Computed values

zircon-type ZrSiO4, oxygen–silicon divacancy, charge -2, atom: O with 2 Zr at 1.97 to 1.98 Å, 1.8 Å from the defect / DFT-r2SCAN / ground-state Bader charge of O -1.16 e / defect-induced change in the Bader charge on oxygen 0.32 e
α-cristobalite SiO2(101) with 4.9 single silanols per nm², surface O atom (bonded to H and Si, and to Hf of the adsorbate; level with the adsorbate-free surface's top heavy atom) beside the adsorbed product of the step O-Hf(OMe)3* + H2S → O-Hf(OMe)2(SH)* + MeOH (earlier: Hf(OMe)4 monomer binds at O-H and loses OMe as MeOH), coverage 0.61 per nm² / r2SCAN on r2SCAN+rVV10 geometries (remark: the product may have lower forms) / Bader charge on O in the ground state -1.48 e / Bader charge of O with the core hole (hole charge included) -1.03 e